- amorphous In-Ga oxide (In:Ga = 1:2), Ga atom (bonded to 4 O; 2.75 Å from the defect) at interstitial H (charge -1; as H on metal; nearest metals Ga at 1.6 Å, In at 2.1 Å, Ga at 2.8 Å, Ga at 2.8 Å and Ga at 2.8 Å): r²SCAN (remark: such values missed their lab check; a learned potential made the glass; usually not the lowest form at this charge) ⁷¹Ga quadrupole coupling constant (C_Q) 25.7 MHz, electric-field-gradient (EFG) asymmetry η 0.07
- amorphous GaZnO_x (Ga/Zn = 5/1), Ga atom (bonded to 4 O; to 5 O without the defect; 2.57 Å from the defect) at interstitial H (charge -1; as H on metal; nearest metals Ga at 1.6 Å, Ga at 2.6 Å, Ga at 2.7 Å, Ga at 2.8 Å and Zn at 2.9 Å): HSE06 on r2SCAN geometries (remark: such values missed their lab check; a learned potential made the glass; usually not the lowest form at this charge) ⁷¹Ga quadrupole coupling constant (C_Q) 16.7 MHz
- amorphous InGaO_x (In/Ga = 1/5), Ga atom (bonded to 5 O; 2.84 Å from the defect) at interstitial H (charge -1; as H on metal; nearest metals Ga at 1.6 Å, Ga at 2.3 Å, Ga at 2.4 Å, Ga at 2.8 Å and Ga at 3.0 Å): HSE06 on r2SCAN geometries (remark: such values missed their lab check; a learned potential made the glass; usually not the lowest form at this charge) ⁷¹Ga quadrupole coupling constant (C_Q) 15.2 MHz
- amorphous Ga-Zn oxide (Ga:Zn = 2:1), Ga atom (bonded to 5 O; 3.15 Å from the defect) at an O vacancy holding two H (charge +2; as one H on metal and a hydroxyl; the missing O was bonded to 2 Ga and 2 Zn; nearest metals Ga at 1.7 Å, Ga at 2.3 Å, Zn at 2.4 Å, Zn at 2.5 Å and Ga at 3.5 Å): HSE06 on r2SCAN geometries (remark: such values missed their lab check; a learned potential made the glass) ⁷¹Ga quadrupole coupling constant (C_Q) 16.4 MHz
- Ga2O3 (amorphous), Ga atom (bonded to 4 O; 3.52 Å from the defect) at an O vacancy with one H 2.9 Å away (charge -1; as H on metal; the missing O was bonded to 3 Ga; the metals nearest to the vacant site are Ga at 1.3 Å, Ga at 1.6 Å, Ga at 2.6 Å, Ga at 3.5 Å and Ga at 3.5 Å): HSE06 on r2SCAN geometries (remark: such values missed their lab check; a learned potential made the glass; metals trap two of the electrons) ⁷¹Ga quadrupole coupling constant (C_Q) -22.2 MHz